clean GaAs(110), etch step *AsH + HF(g) → F (on 1 Ga) + *AsH-H (HF splitting its H-F bond; once the site has reacted with 1 HF), 1.35 nm² cell
functional: r²SCAN+rVV10
newly formed As–H bond distance in the product state: 1.52 angstrom